Computed values

V$_2$MoO$_8$ (Cmm2, orthorhombic), uniaxial [001] strain of +2% | DFT-PBEsol (remark: without LO-TO splitting) | highest zone-center phonon frequency 985 cm-1
AgAl$_3$As$_2$Te$_2$ (P-4m2, tetragonal), (100) biaxial strain, ε = +1.6% | DFT (r2SCAN) (remark: without LO-TO splitting) | highest zone-center phonon frequency 372 cm-1
CaSn$_2$Sb (P4/mmm, tetragonal) | PET-OMat-S (machine-learned potential) (remark: without LO-TO splitting) | highest zone-center phonon frequency 161 cm-1
La$_5$YAu$_4$Ag$_2$ (I4mm, tetragonal) | MACE-MPA-0 (machine-learned potential) (remark: without LO-TO splitting) | highest zone-center phonon frequency 116 cm-1